Computed values

When Cs8HfMo6O24 (space group C2/m) is calculated with r2SCAN, the energy above the convex hull is 0.0 meV/atom, the cohesive energy (E_coh) is 5.31 eV atom⁻¹, the ρ_calc is 4.57 g/cm3 and the E_form (SOC) is -2.393 eV atom⁻¹.
When Ag3B5O9 (space group P212121) is calculated with r2SCAN shifted to the HSE06 gap, the refractive index at 589 nm for light polarized along a is 1.87, the RI at 589 nm (along b) is 1.87 and the refractive index at 589 nm for light polarized along c is 1.91.
We ran r2SCAN+rVV10 on RbCmSe2 (space group R-3m) and found that its mean atoms-in-molecules (AIM) basin volume for Rb is 28.4 Å^3, its mean Bader volume per curium atom is 20.9 Å^3 and its mean atoms-in-molecules (AIM) basin volume for Se is 38.2 Å^3.
When Hf2Ru5B2Sb (space group P4/mbm) is calculated with r2SCAN, the Im ε_inter at ħω = 0.5 eV is 18, the Im ε_inter at ħω = 0.75 eV is 12, the Im ε_inter at ħω = 1 eV is 13, the Im ε_inter at ħω = 1.25 eV is 12, the Im ε_inter at ħω = 1.5 eV is 13 and the Im ε_inter at ħω = 2 eV is 19.
We ran r2SCAN+U on Li6CuB4O10 (space group P-1) and found that its NN B–O separation is 1.34 angstrom, its NN Li–O separation is 1.87 angstrom and its NN Cu–O separation is 1.90 angstrom.
When Ce3CI5 (space group P-1) is calculated with r2SCAN+U, the mean net atomic charge of Ce from Bader analysis is 1.61 e, the mean net atomic charge of C from Bader analysis is -1.41 e and the mean net atomic charge of I from Bader analysis is -0.68 e.
When La3YPt8 (space group R3m) is calculated with r2SCAN, the (ρλ)_max (worst transport axis) is 32.8 ×10⁻¹⁶ Ω m².
We ran r2SCAN on BaPdPt2 (space group R-3m) and found that its formation energy from the elements is -0.7 eV atom⁻¹.
We ran r2SCAN on HfIr3Zn2 (space group Cmmm) and found that its cell volume per atom is 15 Å^3/atom.
When quadruple perovskite TmCu3Mn4O12 (space group Im-3) is calculated with r2SCAN, the site-averaged Mn spin moment (incl. induced contributions) is 2.49 μB.
When CaLa4Mg2 (space group R-3m) is calculated with r2SCAN, the abs(C_Q) for Mg is 1.04 MHz and the highest-frequency Mg NQR line is 0.311 MHz.
When SrMoF5 (space group C2/c) is calculated with r2SCAN+U, the C11 is 155 GPa, the C12 is 16.5 GPa, the C13 is 51.1 GPa, the C22 is 118 GPa, the C23 is 49.9 GPa and the C33 is 100 GPa.